At the EAM (force field) level, beta-NiAl (uniaxial strain ε = -2% along [111]) shows an energy relative to the unstrained cell of 4.453 meV/atom and a uniaxial stress, positive in tension of -6.459 GPa. According to GFN1-xTB (tight binding), ordered MoS₀.₅Se₁.₅ (space group P3m1) (+2% (0001) biaxial strain) (remark: doubtful: it relaxed to a cell whose proportions differ from the given one's by over 8%) has an energy relative to the unstrained cell of 7.395 meV/atom and a mean in-plane stress, positive in tension of 2.976 GPa.